Compound; System; Method; Remark; Et − Ev (0/-1), Si [eV]
SiO2 on Si(001) (model 3); Si dangling bond (backed by three Si, a model of the Pb1 centre) near the interface, 1.1 Å into the Si from interface 1; TASK; "one site in one model; the same calculation in HSE06 failed its lab check"; 0.89